Calculated properties

According to rev-vdW-DF2, MgGeO2 (No. 99) has a mass density of 3.491 g/cm3, an average distance from each atom to its closest neighbor of 2.037 Å, an a-axis length of 3.871 Å, a lattice constant c of 12.28 Å and an average of the 4 shortest interatomic distances from the Ge site of 2.148 Å. According to PBEsol, CoPtGeSi (No. 11) has a mass density of 10.71 g/cm3, an average distance from each atom to its closest neighbor of 2.341 Å, an a-axis length of 5.261 Å, a b lattice parameter of 3.476 Å, a lattice constant c of 6.013 Å and a β (conventional cell) of 90.43 °.